With r2SCAN meta-GGA, we obtain for orthorhombic cerium plutonium sulfide (Ce₂PuS₆) (Immm, orthorhombic) an electron DOS effective mass of 13 m₀, a conduction band effective density of states Nc at 300 K of 1.1e+21 cm^-3, a ΔE to next CB (same spin) of 0.00 eV, a hole eff. mass of 0.88 m₀, a valence-band density-of-states effective mass of 1.4 m₀ and an effective DOS Nv (T = 300 K) of 4.3e+19 cm^-3.